DFT results

Q: What does HSE06 give for magnesium ditelluride in Pnnm?
A: The theoretical widest gap in the density of states around E_F is 1.481 eV and the theoretical electronic gap between occupied and empty levels is 1.481 eV.

Task: estimate the DSH result for Cd₆HgTe₇ in P1.
Answer: theoretical widest gap in the density of states around E_F 1.232 eV and theoretical electronic gap between occupied and empty levels 1.232 eV